Formula  Space group  System  Functional  Result
Al2AsSb  #156  -  LDA+SOC  lowest optical phonon at the zone centre (negative if imaginary) 51.71 cm⁻¹
AlGaIn2O6  #187  -  GGA-PBEsol  lowest optical phonon at the zone centre (negative if imaginary) 87.41 cm⁻¹; mean electronic relative permittivity 4.233; long-wavelength refractive index (mean over directions) 2.057; birefringence (extraordinary less ordinary index) -0.022
CoAgO2  #166  -0.75% uniaxial strain along [0001]  r²SCAN  lowest optical phonon at the zone centre (negative if imaginary) 87.86 cm⁻¹
CoCl2  -  2D form, +2.4% biaxial strain in its plane  GGA-PBE  lowest optical phonon at the zone centre (negative if imaginary) 146.6 cm⁻¹
CuAu-ordered InGaSb2  P-4m2  +2.4% uniaxial strain along [100]  GGA-PBE  lowest optical phonon at the zone centre (negative if imaginary) 43.12 cm⁻¹
cubic HfPbO3  -  -  GGA-PBEsol  lowest optical phonon at the zone centre (negative if imaginary) -111.8 cm⁻¹
In2SeS  R3m  +0.75% uniaxial strain along [0001]  PBE+D3(BJ)  lowest optical phonon at the zone centre (negative if imaginary) 41.08 cm⁻¹
TaSbSe5  #10  -  MACE-MPA-0 (machine-learned potential)  lowest optical phonon at the zone centre (negative if imaginary) -91.74 cm⁻¹
t-Te  -  -  PET-MAD-S 1.6+D3(BJ) (machine-learned potential)  lowest optical phonon at the zone centre (negative if imaginary) 85.95 cm⁻¹
CdMgTe2  #123  -1% uniaxial strain along [001]  DFT-LDA  lowest optical phonon at the zone centre (negative if imaginary) 26.06 cm⁻¹
rhombohedral GeTe  -  +1.6% biaxial strain in the (11-20) plane, other dimensions held  GGA-PBEsol  lowest optical phonon at the zone centre (negative if imaginary) 78.74 cm⁻¹
LiNa2Te3  #63  -  PET-MAD-S 1.6 (machine-learned potential)  lowest optical phonon at the zone centre (negative if imaginary) -55.00 cm⁻¹
α′-InAg3  #221  -  WC  lowest optical phonon at the zone centre (negative if imaginary) 102.0 cm⁻¹
TaNbRu6  P4/mmm  -  PET-OMAD-S (machine-learned potential)  lowest optical phonon at the zone centre (negative if imaginary) 114.7 cm⁻¹
GeSi5  I-4m2  -  PET-OMat-S (machine-learned potential)  lowest optical phonon at the zone centre (negative if imaginary) 118.8 cm⁻¹
NiMg2  #140  -  DFT-LDA  lowest optical phonon at the zone centre (negative if imaginary) -55.19 cm⁻¹